Simulation summary

BSE on r²SCAN predicts that Ca₄HfN₄ (space group P-1) (element: N, site: N4) has a Bethe-Salpeter exciton binding energy Eb of the first N 1s absorption peak of -0.9 eV and a X-ray linear dichroism (XLD) at the nitrogen K edge of 2.51 Mb.

BSE on r²SCAN predicts that NOF (space group P2₁2₁2₁) (element: N) has a Bethe-Salpeter exciton binding energy Eb of the first N 1s absorption peak of 8.3 eV and a X-ray linear dichroism (XLD) at the nitrogen K edge of 17.31 Mb.